Simulation summary

wurtzite GaN alloyed with Er at 33.3% of the cation sites, stress-free, one quasi-random Ga32Er16N48 cell, lowest unconstrained path found for polarization reversal in 48 formula units
functional: r²SCAN
remark: not checked against measurements
barrier height for polarization switching: 58.6 meV per formula unit

OH⁻-mediated Zr–O bond scission in the ZrO2 model cluster Zr(OH)3-OZr(OH)3 in water, 3 further explicit waters, etchant at 1 mol/L, hydrolysis
functional: ωB97M-V/C-PCM//B3LYP-D4
remark: this method missed its lab check; the metal has fewer neighbors than in many solids, so may react far more easily than its film; the metal may hold too few waters; ωB97M-V's barriers on metals are below measured ones; forms with a further bridge, which can be much lower, were left out
activation free energy at 25 °C (largest rise from the reactants or any earlier minimum): 57.7 kJ mol⁻¹
base-10 logarithm of the per-bond Eyring rate in s⁻¹ at 25 °C and an etchant concentration of 1 mol L⁻¹: 2.7

amorphous In-Ga-Zn-O (In:Ga:Zn = 3:1:1), O atom (bonded to 3 In and 1 Zn at 1.98 to 2.44 Å), defect-free, quenched sample 3
functional: LAK on r²SCAN geometries
remark: such values missed their lab check; a learned potential made the glass
C_Q (e²qQ/h) of ¹⁷O: 1.64 MHz

amorphous indium-gallium oxide (3:1 In:Ga), O atom (bonded to 4 In; 3.48 Å from the defect) at interstitial H (charge +1; as a hydroxyl; nearest metals In at 2.7 Å, In at 2.8 Å, In at 2.8 Å, Ga at 3.0 Å and In at 3.2 Å)
functional: r²SCAN
remark: such values missed their lab check; a learned potential made the glass; includes a lasting rearrangement of the glass
C_Q (e²qQ/h) of ¹⁷O: 2.58 MHz
EFG tensor asymmetry: 0.44

amorphous In-Ga-Zn oxide (In:Ga:Zn = 3:2:1), O atom (neighbours Ga at 1.86 Å (which has 4 O), In at 2.13 Å (4 O), In at 2.44 Å (6 O), In at 2.44 Å (6 O); 2.93 Å from the defect) at an O vacancy (charge +1; the missing O was bonded to 3 In and 1 Ga; nearest metals In at 1.9 Å, In at 2.3 Å, In at 2.5 Å, Ga at 2.8 Å and In at 3.8 Å)
functional: r²SCAN
remark: a learned potential made the glass; it may ionize in a larger cell; this form is never the stable one in HSE06
s-like net spin within the atom's PAW radius: 0.006 electrons
p component of the local spin magnetization in the PAW sphere: 0.057 electrons

cubic indium(III) phosphide (F-43m), C substituting for P, charge -1
functional: PBEsol (partly with r²SCAN force constants) + T-matrix
remark: not checked against measurements; the defect's scattering is probably a little low; a weak resonance can come from the cell's size
frequency of resonant phonon scattering: 2.8 THz

Ge substituting for one Ti atom at a depth of 1.0 Å in Si-terminated C54 TiSi2(111), axes a < b < c, Ge relaxes off the site
functional: rev-vdW-DF2
remark: the clean surface is partly reconstructed
Δz of Ge from the topmost clean-surface atoms (positive outward): 0.95 Å
off-center displacement of Ge: 1.97 Å
d_min(Ge–Si): 2.49 Å
Bader charge on Ge: 0.07 e
maximum host-atom displacement: 0.38 Å

beta-Si3N4 (P63/m), C on N's site next to O on N's site, in its lowest form at each charge
functional: DD-r²SCAN
remark: not checked against measurements
V_rel (q = 0): 2.0 Å3
formation energy sensitivity to equibiaxial tensile strain in the (001) plane for the defect with charge 0, ∂E_form/∂ε: -21 meV/%
dE_f/dε for uniaxial stress ∥ [100] (ε > 0 in tension, q = 0, min. over orientations): -45 meV/%
highest slope of formation energy vs. tensile strain among defect orientations, uniaxial stress along [100], charge 0: 53 meV/%

diamond cubic Si (Fd-3m), Zn on Si's site, charge 0, spin 1, about C3v symmetry, nucleus: Si with 4 Si at 2.35 to 2.37 Å, 3.84 Å from the atom with the most spin, mean of 6 alike
functional: DD-PBE0 on HSE06 geometries
remark: the ground state is unsure; sensitive to the k-mesh; the isotropic part lacks core polarization
Fermi-contact hyperfine coupling a for silicon-29: -1.47 MHz
silicon-29 dipolar hyperfine coupling constant (A∥ − A_iso)/2: -2.06 MHz

aqueous conversion of [Cu(H2O)6]²⁺ (octahedral, doublet) to [Cu(H2O)4]²⁺ (square planar, doublet), balanced by liquid water
functional: ωB97M-V/SMD//B3LYP-D4 with no outer waters
remark: not checked against measurements
ΔG° at 25 °C: 33.1 kJ mol⁻¹

gaseous HfF2⁺, doublet, cation of: hafnium difluoride
functional: ωB97X-D3(BJ)
zero point energy (ZPE): 0.103 eV

sapphire (aluminum oxide), pair made of interstitial H and Si substituting for Al, charge 0, C1 symmetry, atom: the defect's Si, with 1 H and 5 O as neighbours
functional: r²SCAN
remark: the structure may be metastable in r2SCAN
largest principal self-force constant with all other atoms frozen: 52.3 eV/Å²
on-site force constant along the intermediate principal axis (all other atoms fixed): 18.5 eV/Å²
lowest eigenvalue of the single-atom Hessian (all other atoms frozen): 16.8 eV/Å²

perovskite-phase BaTiO3 with 2 interstitial hydrogen and 1 barium vacancy for every 8 formula units, lowest arrangement found, stress-free, space group P1
functional: r²SCAN+rVV10
remark: not checked against measurements
average Ba bond length: 2.826 Å
minimum bond length around Ba: 2.701 Å
ECoN(Ba): 11.8
max. Ba displacement from ideal site: 0.15 Å
average Ti bond length: 1.933 Å
minimum bond length around Ti: 1.818 Å

gas-phase dissociative electron attachment e⁻ + Si(CH2tBu)(OMe)3 → Si(CH2tBu)(OMe)2 + OCH3⁻
functional: PBE0-D3(BJ)//ωB97X-D3(BJ)
remark: not checked against measurements
Eth (thermochemical, 0 K): 3.56 eV

single Cu atom on freestanding 1H-WS2 monolayer with two adjacent S column vacancies (four S atoms missing)
functional: r²SCAN+rVV10
remark: not checked against measurements
penetration barrier through the sheet from the landing site: 1.86 eV

am-InGaZnO4, 24 Ga atoms, defect-free, quenched sample 5
functional: LAK on r²SCAN geometries
remark: such values missed their lab check; a learned potential made the glass
mean absolute C_Q(⁷¹Ga) (all sites): 16.7 MHz
mean gallium-71 quadrupolar coupling magnitude C_Q for the 18 atoms with 4 oxygen nearest neighbours: 16.5 MHz
mean gallium-71 quadrupolar coupling magnitude C_Q for the 5 atoms with 5 oxygen nearest neighbours: 19.1 MHz

amorphous In-Ga-Zn-O (In:Ga:Zn = 1:2:1), O atom (bonded to 1 In and 2 Ga; 3.45 Å from the defect) at interstitial H (charge +1; as a hydroxyl; nearest metals Zn at 2.5 Å, Zn at 2.5 Å, Zn at 2.5 Å, Ga at 3.2 Å and Ga at 3.2 Å)
functional: r²SCAN
remark: not checked against measurements; a learned potential made the glass; without the cell's charged background, about 0.2 eV higher per unit of positive charge; with the core hole its sign may differ
O 1s BE shift (initial state only) vs. mean O BE of the defect-free film: 0.14 eV
initial-state oxygen 1s core-electron binding energy minus that of the same atom without the defect: 0.03 eV

(Zn, Si)-codoped w-AlN with Zn on 8.33% and Si on 8.33% of cation sites, (0001) film at +3% biaxial strain, one quasi-random Al40Zn4Si4N48 cell, single domain
functional: r²SCAN+rVV10
remark: not checked against measurements
e33 piezoelectric coefficient: 2.03 C/m²
e31 piezoelectric coefficient: -0.39 C/m²
e15 piezoelectric coefficient: -0.12 C/m²
effective piezoelectric stress coefficient e31,f of a clamped film: -1.10 C/m²

amorphous HfO2 with 6.7 OH per nm², reaction C3H7Cl2Si* + H* → C3H8 + Cl2Si* at a full inhibitor layer of trichloro(propyl)silane (bound by Si(nPr)Cl3 + H* → SiC3H7Cl2* + HCl; 2.5 per nm²), 1.19 nm² cell
functional: ωB97M-V//r²SCAN+rVV10
remark: r2SCAN+rVV10 missed its lab check on layers' densities and losses; one patch of a glass that a learned potential made
E_rxn, adsorbed final state: 0.16 eV
ΔE_rxn to the separated products: 0.64 eV
desorption energy of the gaseous by-product: 0.48 eV

wurtzite AlN (P63mc), vacancy of Al, charge -1, spin 1, about Cs symmetry, nucleus: N with 3 Al at 1.79 to 1.82 Å, 3.37 Å from the atom with the most spin, mean of 2 alike
functional: HSE06
smallest-magnitude principal value of the ¹⁴N hyperfine tensor: 1.64 MHz
intermediate-magnitude principal value of the ¹⁴N hyperfine tensor: 2.02 MHz
principal ¹⁴N hyperfine coupling constant of largest magnitude: 9.43 MHz
core-polarization contribution to the ¹⁴N isotropic hyperfine coupling constant: -2.60 MHz

zinc(II) oxide (P6_3mc), 90° Shockley partial dislocation on the basal plane, Burgers vector 1/3⟨1-100⟩, line along ⟨11-20⟩, glide plane (0001), core structure: glide set, unreconstructed, dipole array with cores 15 Å apart
functional: r²SCAN
remark: not checked against measurements
prelogarithmic factor Kb²/4π: 0.120 eV/Å
dislocation excess volume per unit length (average of O and Zn cores): 0.4 Å³/Å

Si-doped tetragonal Hf0.5Zr0.5O2 (P42/nmc) with 6.25% of the cation sites substituted, clamped to the polar phase's (111) plane at +3% biaxial strain, in its own lowest orientation, one quasi-random Hf15Zr15Si2O64 cell
functional: r²SCAN+rVV10
remark: the tetragonal cell is distorted, and is tetragonal only on average
volume per cation site: 34.09 Å3
in-plane film stress, averaged over the two in-plane directions (tensile > 0): 4.5 GPa

gas-phase dissociative electron attachment e⁻ + AlMe2(OH2) → AlMe(OH2)⁻ (as loosely held pieces) + CH3
functional: ωB97M-V//ωB97X-D3(BJ)
remark: not checked against measurements
Eth (thermochemical, 0 K): 2.11 eV

gaseous HfCl3(OiPr)⁻, doublet, anion of: trichloro(isopropoxo)hafnium
functional: ωB97X-D3(BJ)
shortest Hf–Cl bond length (central atom to ligand): 2.438 Å
maximum Hf–Cl distance (central atom to ligand): 2.454 Å
Hf–O distance: 1.945 Å
smallest Cl–Hf–Cl valence angle: 93 degrees
largest ∠Cl–Hf–Cl: 149 degrees
minimum Cl-Hf-O angle: 94 degrees

gas-phase dissociation GeMe3(SMe) → GeMe3 + SMe
functional: B2GP-PLYP-D3(BJ)//ωB97X-D3(BJ)
remark: not checked against measurements
bond dissociation energy (BDE) at 0 K: 3.39 eV

Hf on Zn's site near the interface of amorphous Al2O3 on amorphous InGaZn4O7, 2.3 Å into the amorphous InGaZn4O7 from interface 1
functional: r²SCAN
remark: one site in one model; shallow levels aren't counted
q for E_VBM ≤ EF ≤ E_CBM in a-InGaZn4O7: 2 e

amorphous In-Ga-Zn oxide (In:Ga:Zn = 4:2:3), Ga atom (bonded to 4 O at 1.82 to 1.89 Å), defect-free, quenched sample 3
functional: HSE06 on r²SCAN geometries
remark: such values missed their lab check; a learned potential made the glass
C_Q(⁷¹Ga): 18.0 MHz

HfF4(100) slab with one more HfF4 unit, reaction Hf* + 4 F* + 2 SiCl4(g) → HfF2Cl2(g) + 2 SiFCl3(g) at the added Hf atom (originally bonded to 6 F), 1.52 nm² cell
functional: HSE06-D3(BJ)//r²SCAN+rVV10
remark: r2SCAN+rVV10 missed its lab check on which materials etch
overall reaction energy per atom removed: 1.07 eV

amorphous In-Ga-Zn oxide (In:Ga:Zn = 2:2:1), O atom (bonded to 1 In, 1 Ga and 2 Zn; 3.42 Å from the defect) at interstitial H (charge -1; as a hydroxyl; nearest metals Zn at 2.5 Å, In at 2.6 Å, In at 2.6 Å, Zn at 2.9 Å and Ga at 3.0 Å)
functional: r²SCAN
remark: not checked against measurements; a learned potential made the glass; metals trap two of the electrons, and in HSE06 such forms are almost never as stable as charge +1; includes a lasting rearrangement of the glass; without the cell's charged background, about 0.2 eV higher per unit of positive charge; with the core hole its sign may differ
O 1s BE shift (initial state only) vs. mean O BE of the defect-free film: -0.05 eV
initial-state oxygen 1s core-electron binding energy minus that of the same atom without the defect: 0.20 eV

SiO2(101) (α-cristobalite, 4.9 F/nm²), etch step (*O)2SiF2 + HF(g) → (*O)SiF3 + *OH (HF breaking the Si-O back bond; once the site has reacted with 1 HF), 1.63 nm² cell
functional: transition-state theory on rev-vdW-DF2//r²SCAN+rVV10
remark: r2SCAN+rVV10 missed its lab check on barriers
log₁₀ of the barrier-crossing rate (s⁻¹ per free site) from the gas phase at 25 °C and 1 Torr: -11.2
log₁₀ of the barrier-crossing rate (s⁻¹ per free site) from the gas phase at 250 °C and 1 Torr: -5.5
log₁₀ of the barrier-crossing rate (s⁻¹ per free site) from the gas phase at 600 °C and 1 Torr: -2.3
decadic logarithm of the barrier-crossing rate constant in s⁻¹ from the adsorbed state at 25 °C: -4.6
decadic logarithm of the barrier-crossing rate constant in s⁻¹ from the adsorbed state at 250 °C: 2.2

chlorine-passivated (2×1) reconstruction of the germanium (001) surface, outside the reaction site, reaction SiH2(g) → SiH2* (addition to dangling bonds; the Si atom bridges the two sites) at the two atoms of one dimer (bare Ge and bare Ge), 2.56 nm² cell
functional: HSE06-D3(BJ)//r²SCAN+rVV10 with a ωB97M-V cluster correction
remark: not checked against measurements; a structure isn't fully relaxed
reaction energy ΔE, separated reactants → product: -3.03 eV

gaseous ZnCl2, from the crystal with space group Pna21, 4 formula units per primitive cell
functional: rev-vdW-DF2
net dipole moment: 0.00 D
minimum harmonic wave number: 107 1/cm